First-principles data

formula	space group	system	method	remark	result
Ca3Al4Sn2	P-62m, hexagonal	-	WC	doubtful	density of states within about 0.2 eV of the Fermi level 0.320 states/eV per atom
CaLu2SbN	P4/mmm, tetragonal	-	GGA-PBEsol	-	density of states within about 0.2 eV of the Fermi level 0.737 states/eV per atom; shear modulus (Hill average) 46.36 GPa; Young's modulus (Hill average) 117.4 GPa; elastic constant C11 178.6 GPa; elastic constant C12 74.49 GPa; elastic constant C13 39.83 GPa
V4FeW3	Im-3m, cubic	+1.8% shear strain between [110] and [001]	WC	-	density of states within about 0.2 eV of the Fermi level 0.543 states/eV per atom; energy relative to the unstrained cell 1.228 meV/atom; shear stress 1.640 GPa
Zr2PdAl2	P4/mbm	-	HSE	-	density of states within about 0.2 eV of the Fermi level 0.271 states/eV per atom
WS2	R-3m, rhombohedral	-	GFN1-xTB (tight binding)	-	density of states within about 0.2 eV of the Fermi level 0.361 states/eV per atom; mean Fermi velocity 4.509 10⁵ m/s
PbSiC	Imm2, orthorhombic	-	GGA-PBEsol	-	density of states within about 0.2 eV of the Fermi level 0.335 states/eV per atom
In3NAsSb	P3m1, trigonal	-1% uniaxial strain along [1-100]	HSE	-	density of states within about 0.2 eV of the Fermi level 0.128 states/eV per atom
VIr2Rh	P4/mmm, tetragonal	+1% biaxial strain in the (110) plane	r²SCAN+SOC	-	density of states within about 0.2 eV of the Fermi level 0.507 states/eV per atom; mean Fermi velocity 4.943 10⁵ m/s; energy relative to the unstrained cell 5.870 meV/atom; mean in-plane stress, positive in tension 6.733 GPa
Ni2CuAl	I4/mmm, tetragonal	+1% biaxial strain in the (001) plane, other dimensions held	rev-vdW-DF2	-	density of states within about 0.2 eV of the Fermi level 0.325 states/eV per atom; mean Fermi velocity 6.845 10⁵ m/s; energy relative to the unstrained cell 2.410 meV/atom; mean in-plane stress, positive in tension 3.441 GPa
orthorhombic TiPd martensite	-	-	rMS-RPBEl	-	density of states within about 0.2 eV of the Fermi level 1.049 states/eV per atom; mean Fermi velocity 3.189 10⁵ m/s
NiTeSe	Pmn2_1, orthorhombic	-	r²SCAN+SOC	-	density of states within about 0.2 eV of the Fermi level 0.561 states/eV per atom
Mo2TiSe6	C2/m	-	MS-B86bl	doubtful	density of states within about 0.2 eV of the Fermi level 0.262 states/eV per atom